Calculated properties

Compound, Space group, Case, Method, Result
Pb2BaBr3I3, "P-6, #174", -, PET-OMat-S+D3(BJ) (machine-learned potential), cell volume per atom 33.3 Å³/atom
Mn-Co-Pt-Ni compound MnCoPt2Ni2, "P2/m, #10", "(001) slab, 19.0 Å thick layer", HSE06, computed bandgap 0.00 eV